Task: estimate the r²SCAN+U result for IrVO3 (space group P-1).
Answer: average volume per atom 10.7 Å³/atom